DFT results

hybrid DFT (HSE06) run on m-zirconium oxide, defect pair of a F dopant on an O site and a Ga dopant on a Zr site, charge -1, spin 1/2, on the O site with 3 Zr at a mean 2.09 Å, about C1 symmetry, nucleus: Ga with 3 O at 1.92 to 2.07 Å, part of the defect and with the most spin (remark: this charge is never the stable one) finished: e²qQ/h for ⁶⁹Ga = -22.8 MHz, nuclear quadrupole coupling asymmetry η = 0.28, atomic spin population (Voronoi partitioning) = 0.493 electrons, s-orbital spin population in the atom's PAW sphere = 0.375 electrons, p contribution to the site's PAW-sphere spin magnetisation = 0.079 electrons, d-projected spin magnetization within the atom's PAW sphere = -0.001 electrons